First-principles data

Crystal  Space group  Functional  ρ [g/cm³]  Average nearest-neighbor distance [Å]  Lattice constant a [Å]  Unit-cell edge length c [Å]  Mean distance d_avg of the 12 nearest atoms from the Sb site [Å]
Cu6SbSn  P-6m2, hexagonal  r2SCAN meta-GGA  9.044  2.611  5.561  4.262  2.767